First-principles data

We ran PBEsol, harmonic on tetragonal BiBrO$_{2}$Zn (space group P4mm, tetragonal) and found that its PBEsol frequency of the lowest zone-center optical mode (imaginary given as negative) is 75 cm^-1, its highest Γ-point phonon frequency without LO-TO splitting (PBEsol) is 473 cm^-1, its min ω$_{ph}$(q) over cell-doubling q (PBEsol, < 0 if imaginary) is 23 cm^-1, its most negative phonon frequency (PBEsol, 0 if no imaginary modes) is 0 cm^-1, its maximum phonon frequency (PBEsol) is 542 cm^-1 and its ⟨ω$_{ph}$⟩ from PBEsol is 228 cm^-1.

When trigonal GePaPt (space group P3m1, trigonal) is calculated with PBEsol, harmonic, the PBEsol frequency of the lowest zone-center optical mode (imaginary given as negative) is 80 cm^-1, the highest Γ-point phonon frequency without LO-TO splitting (PBEsol) is 243 cm^-1, the min ω$_{ph}$(q) over cell-doubling q (PBEsol, < 0 if imaginary) is -32 cm^-1, the most negative phonon frequency (PBEsol, 0 if no imaginary modes) is -32 cm^-1 and the maximum phonon frequency (PBEsol) is 259 cm^-1.

When NiAs-type molybdenum mononitride is calculated with PBEsol, harmonic, the PBEsol frequency of the lowest zone-center optical mode (imaginary given as negative) is 159 cm^-1, the highest Γ-point phonon frequency without LO-TO splitting (PBEsol) is 637 cm^-1, the min ω$_{ph}$(q) over cell-doubling q (PBEsol, < 0 if imaginary) is -159 cm^-1, the most negative phonon frequency (PBEsol, 0 if no imaginary modes) is -159 cm^-1 and the maximum phonon frequency (PBEsol) is 637 cm^-1.

We ran PBEsol, harmonic on Na2Pd2Sn (space group P-3m1) and found that its PBEsol frequency of the lowest zone-center optical mode (imaginary given as negative) is 83 cm^-1, its highest Γ-point phonon frequency without LO-TO splitting (PBEsol) is 208 cm^-1, its min ω$_{ph}$(q) over cell-doubling q (PBEsol, < 0 if imaginary) is 28 cm^-1, its most negative phonon frequency (PBEsol, 0 if no imaginary modes) is 0 cm^-1, its maximum phonon frequency (PBEsol) is 217 cm^-1 and its ⟨ω$_{ph}$⟩ from PBEsol is 126 cm^-1.

When rhombohedral BeC$_{2}$N$_{2}$Pt (space group R3m, rhombohedral) is calculated with PBEsol, harmonic, the PBEsol frequency of the lowest zone-center optical mode (imaginary given as negative) is 107 cm^-1, the highest Γ-point phonon frequency without LO-TO splitting (PBEsol) is 2201 cm^-1, the min ω$_{ph}$(q) over cell-doubling q (PBEsol, < 0 if imaginary) is 37 cm^-1, the most negative phonon frequency (PBEsol, 0 if no imaginary modes) is 0 cm^-1, the maximum phonon frequency (PBEsol) is 2220 cm^-1 and the ⟨ω$_{ph}$⟩ from PBEsol is 570 cm^-1.

When YBiCl6 (space group P-3) is calculated with PBEsol, harmonic, the PBEsol frequency of the lowest zone-center optical mode (imaginary given as negative) is 56 cm^-1, the highest Γ-point phonon frequency without LO-TO splitting (PBEsol) is 256 cm^-1, the min ω$_{ph}$(q) over cell-doubling q (PBEsol, < 0 if imaginary) is 27 cm^-1, the most negative phonon frequency (PBEsol, 0 if no imaginary modes) is 0 cm^-1, the maximum phonon frequency (PBEsol) is 268 cm^-1 and the ⟨ω$_{ph}$⟩ from PBEsol is 158 cm^-1.

When monoclinic AlF$_{7}$ScTl (space group Pm, monoclinic) (element: Tl) is calculated with PBEsol, harmonic, the PBEsol frequency of the lowest zone-center optical mode (imaginary given as negative) is 23 cm^-1, the highest Γ-point phonon frequency without LO-TO splitting (PBEsol) is 631 cm^-1, the min ω$_{ph}$(q) over cell-doubling q (PBEsol, < 0 if imaginary) is 14 cm^-1, the most negative phonon frequency (PBEsol, 0 if no imaginary modes) is 0 cm^-1, the maximum phonon frequency (PBEsol) is 691 cm^-1 and the ⟨ω$_{ph}$⟩ from PBEsol is 280 cm^-1.

When orthorhombic CaTiO3 (space group Pnma) (element: Ti) is calculated with PBEsol, harmonic, the PBEsol frequency of the lowest zone-center optical mode (imaginary given as negative) is 33 cm^-1, the highest Γ-point phonon frequency without LO-TO splitting (PBEsol) is 798 cm^-1, the min ω$_{ph}$(q) over cell-doubling q (PBEsol, < 0 if imaginary) is 62 cm^-1, the most negative phonon frequency (PBEsol, 0 if no imaginary modes) is 0 cm^-1, the maximum phonon frequency (PBEsol) is 798 cm^-1 and the ⟨ω$_{ph}$⟩ from PBEsol is 338 cm^-1.

We ran PBEsol, harmonic on tetragonal CeO$_{4}$Ra$_{2}$ (space group I4/mmm, tetragonal) and found that its PBEsol frequency of the lowest zone-center optical mode (imaginary given as negative) is 31 cm^-1, its highest Γ-point phonon frequency without LO-TO splitting (PBEsol) is 471 cm^-1, its min ω$_{ph}$(q) over cell-doubling q (PBEsol, < 0 if imaginary) is -94 cm^-1, its most negative phonon frequency (PBEsol, 0 if no imaginary modes) is -94 cm^-1 and its maximum phonon frequency (PBEsol) is 685 cm^-1.

We ran PBEsol, harmonic on orthorhombic AgKS$_{3}$Th (space group Cmcm, orthorhombic) and found that its PBEsol frequency of the lowest zone-center optical mode (imaginary given as negative) is 47 cm^-1, its highest Γ-point phonon frequency without LO-TO splitting (PBEsol) is 305 cm^-1, its min ω$_{ph}$(q) over cell-doubling q (PBEsol, < 0 if imaginary) is 14 cm^-1, its most negative phonon frequency (PBEsol, 0 if no imaginary modes) is 0 cm^-1, its maximum phonon frequency (PBEsol) is 305 cm^-1 and its ⟨ω$_{ph}$⟩ from PBEsol is 158 cm^-1.

When Rb3Cl2 (space group R-3m) is calculated with PBEsol, harmonic, the PBEsol frequency of the lowest zone-center optical mode (imaginary given as negative) is 32 cm^-1, the highest Γ-point phonon frequency without LO-TO splitting (PBEsol) is 143 cm^-1, the min ω$_{ph}$(q) over cell-doubling q (PBEsol, < 0 if imaginary) is 7 cm^-1, the most negative phonon frequency (PBEsol, 0 if no imaginary modes) is 0 cm^-1, the maximum phonon frequency (PBEsol) is 143 cm^-1 and the ⟨ω$_{ph}$⟩ from PBEsol is 76 cm^-1.

When cubic BeIr$_{2}$Si (space group Fm$\bar{3}$m, cubic) is calculated with PBEsol, harmonic, the PBEsol frequency of the lowest zone-center optical mode (imaginary given as negative) is 174 cm^-1, the highest Γ-point phonon frequency without LO-TO splitting (PBEsol) is 375 cm^-1, the min ω$_{ph}$(q) over cell-doubling q (PBEsol, < 0 if imaginary) is 84 cm^-1, the most negative phonon frequency (PBEsol, 0 if no imaginary modes) is 0 cm^-1, the maximum phonon frequency (PBEsol) is 514 cm^-1 and the ⟨ω$_{ph}$⟩ from PBEsol is 245 cm^-1.